HSE06+D3(BJ) run on SnSe2 in R-3m, No. 166 (remark: doubtful: it includes the strain energy of another functional's geometry) finished: energy difference ΔE with respect to the octahedral 1T phase = 9.57 meV per atom
PET-MAD-S 1.6+D3(BJ) (machine-learned potential) run on HfS2 in Pa-3, No. 205 finished: energy difference ΔE with respect to the octahedral 1T phase = 239.6 meV per atom